Simulation summary

* the gas-phase ligand exchange RuH2F3 + SiH4 → RuH3F2 + SiH3F: PW6B95-D3(BJ)//ωB97X-D3(BJ) (remark: not checked against measurements; a species has a lower, rearranged form; a species is a high-lying doublet, not what would really form) ΔrH(298 K) -249.5 kJ mol⁻¹
* exchange reaction RuOF4(g) + TiCl4(g) → RuOClF3(g) + TiCl3F(g): PBE0-D3(BJ)//ωB97X-D3(BJ) (remark: not checked against measurements) ΔrH(298 K) -63.5 kJ mol⁻¹
* exchange reaction SiCl2(CH2CH3)2(g) + Zn(C2H5)2(g) → SiCl(CH2CH3)3(g) + Zn(C2H5)Cl(g): PBE0-D3(BJ)//ωB97X-D3(BJ) (remark: not checked against measurements) ΔrH(298 K) -68.3 kJ mol⁻¹
* gas-phase reaction Ru(C2H5)Cp(CO)2 + Si(CH3)(OSiH3)3 → Ru(CH3)Cp(CO)2 + Si(OSiH3)3(CH2CH3), second reactant: a molecular model of a methyl; surface modeled: a low-k organosilicate: PW6B95-D3(BJ)//ωB97X-D3(BJ) (remark: not checked against measurements) ΔrH(298 K) 7.5 kJ mol⁻¹
* gas-phase ligand exchange Hf(N(CH3)2)3Cp + Si2H6 → HfH(N(CH3)2)2Cp + CH3N(CH3)SiH2SiH3: PW6B95-D3(BJ)//ωB97X-D3(BJ) (remark: not checked against measurements) ΔrH(298 K) 47.1 kJ mol⁻¹
* ZrClI3 + HI → ZrI4 + HCl (gas-phase protonolysis): ωB97M-V//ωB97X-D3(BJ) (remark: this method missed its lab check on transition metals' reaction enthalpies) ΔrH(298 K) 15.7 kJ mol⁻¹, ΔrG(100 °C, 1 bar) 22.8 kJ mol⁻¹, ΔrG(200 °C, 1 bar) 25.0 kJ mol⁻¹, ΔrG(300 °C, 1 bar) 27.2 kJ mol⁻¹, ΔrG(400 °C, 1 bar) 29.4 kJ mol⁻¹
* the gas-phase protolysis NbCp(CO)4 + CH3OH → Nb(CH3O)(CO)4 + CpH: PBE0-D3(BJ)//ωB97X-D3(BJ) (remark: the same calculation in ωB97M-V missed its lab check on transition metals' reaction enthalpies) ΔrH(298 K) 130.7 kJ mol⁻¹
* gas-phase oxygen transfer MoCp(CO)(NO) + N2O → MoOCp(CO)(NO) + N2: PBE0-D3(BJ)//ωB97X-D3(BJ) (ωB97X-V for some structures) (remark: the same calculation in ωB97M-V missed its lab check on transition metals' reaction enthalpies) ΔrH(298 K) -248.5 kJ mol⁻¹